Simulation summary

Calculations on MnCoS₄ (#14) with r2SCAN yield a K_0 of 106 GPa. Calculations on Sn₂La₂Sr (#127) with r2SCAN yield a nearest-neighbour La–Sn distance of 3.32 Å and a nearest-neighbour Sr–Sn distance of 3.38 Å. With HSE06, we obtain for Rb₃SbS₃ (#198) a computed band gap of 3.57 eV. With r2SCAN, we obtain for Al₃Rh₄Hf (#166) a computed SOC-corrected band gap of 0.00 eV. With r2SCAN, we obtain for La3CS2 (C2/c) a 5d orbital population per La atom (occupied states) of 1.9, a 4f orbital population per La atom (occupied states) of 0.2, a barycentre of the filled part of the La 4f band referenced to the Fermi energy of -2.42 eV, a 2p orbital population per C atom (occupied states) of 3.2, a barycentre of the filled part of the C 2p band referenced to the Fermi energy of -1.52 eV and a 3p orbital population per S atom (occupied states) of 4.6. Calculations on ReKF₆ (#166) with r2SCAN yield a volume per atom of 15.2 A^3/atom. Calculations on LuAuIn (P-62m) with r2SCAN yield an imaginary part of the interband dielectric function at 3 eV of 17 and an imaginary part of the interband dielectric function at 5 eV of 5.3. Calculations on LaPbNaBr₆ (#163) with r²SCAN+rVV10 yield a volume per atom of 34.4 A^3/atom. With r2SCAN, we obtain for Mn₅UP₃ (#62) (remark: metallic, and in good metals electrons carry most of the heat) a bulk/shear modulus ratio of 1.24, a speed of longitudinal sound waves of 5.13 km s⁻¹, a shear wave velocity of 3.20 km s⁻¹, a mean sound velocity v_m of 3.53 km s⁻¹, a T_Debye of 435 K and a minimum lattice thermal conductivity of 1.1 W m⁻¹ K⁻¹. Calculations on InZn₃Au₄Ba₂ (#115) with r2SCAN yield a Fermi-level density of states g(E_F) in the presence of SOC of 0.44 per eV per atom. Calculations on CsMnSe₂O₈ (#12) with r2SCAN yield a m_e* (DOS) of 7.9 mₑ, a N_c at 300 K of 5.6e+20 cm⁻³, an energy separation to the next conduction band of the same spin of 1.77 eV, a hole effective mass of 9.9 mₑ, a hole DOS effective mass of 12 mₑ and an effective density of states for holes at T = 300 K of 1.1e+21 cm⁻³. Calculations on Mn₂NiTl₃Cl₉ (#164) with r²SCAN+U yield a splitting between the top valence band and the next same-spin band of 0.00 eV.